Computed values

- zinc tin oxide (Zn4Sn3O10) in C2/m: r2SCAN meta-GGA heat of formation -1.70 eV per atom
- AgPtAl2O4 in P2/m: r2SCAN meta-GGA hyperbolic bandwidth 0.52 eV, CIE 1976 a,b chroma 8, lightness L* 59, a* (CIE 1976 L*a*b*) 7, CIE 1976 colour parameter b* 4, lowest plasma energy ħω_p over all polarisations 0.81 eV
- ordered SnTe0.5Se0.5 in R3m: r²SCAN+rVV10 lattice thermal conductivity along the a axis at 300 K from the Boltzmann transport equation with r2SCAN 1.34 W/mK, b-axis lattice thermal conductivity at 300 K from the Boltzmann transport equation with r2SCAN 1.34 W/mK, c-axis κ_lat at 300 K from first-principles Boltzmann transport (r²SCAN) 1.19 W/mK, thermal-conductivity-weighted median phonon mean free path at 300 K from r2SCAN BTE calculations 3.4 nm, average LTC at 300 K excluding isotope scattering, from r2SCAN Boltzmann transport calculations 1.29 W/mK, τ_4ph⁻¹/τ_tot⁻¹ for heat-carrying modes (r2SCAN-BTE, T = 300 K) 21.7 %
- B2 IrAl, wavelength: 633, thickness: 10: r²SCAN, for the best-conducting or the mean polarisation (remark: above a zero of ε1 at 0.85 eV that is too damped to count) lowest plasmon energy for the most conductive or the average polarisation 21.42 eV
- ordered AuIn1.5Ga0.5 in P-4m2: r2SCAN meta-GGA density 9.91 g/cm³, ΔE vs. competing phases 22 meV/atom, E_coh 3.07 eV per atom, D(EF) 0.30 per eV per atom
- KBeSb in P63/mmc: HSE06 with spin-orbit coupling, on the junction's k-mesh calculated SOC-included band gap of the junction's host crystal 1.20 eV
- calcium scandium selenide (CaSc2Se4) in P2/m: perturbation theory (r²SCAN) electronic dielectric constant supplied to AMSET 6.9
- Mn3HF5 in Cmmm: r²SCAN+U calculated smallest direct gap 3.60 eV
- PbSc2Te4 in Pnma: HSE06 hybrid DFT calculated E_gap 1.22 eV
- LiMgZnNb3N6 in C2: r2SCAN meta-GGA heat of formation -0.98 eV per atom
- Tm4B6O15 in C2/c: r2SCAN meta-GGA incompressibility 174 GPa
- IrSiSe in P21/c, temperature: 300, grain: 20: r2SCAN meta-GGA c-axis κ_lat at 300 K from first-principles Boltzmann transport (r²SCAN) 24.86 W/mK